RbNaH2O2 (space group Pm), +3% (001) biaxial strain, out-of-plane dimension fixed by GGA-PBE -> lowest optical phonon at the zone centre (negative if imaginary) 45.89 cm⁻¹
Ga2Ir (space group P4/mmm) by LDA -> lowest optical phonon at the zone centre (negative if imaginary) 102.5 cm⁻¹
Na2CdSe2O6 (space group R-3m) by MACE-MPA-0 (machine-learned potential) -> lowest optical phonon at the zone centre (negative if imaginary) -131.0 cm⁻¹
TiAl3-type NbGa3 by GGA-PBE -> lowest optical phonon at the zone centre (negative if imaginary) 81.59 cm⁻¹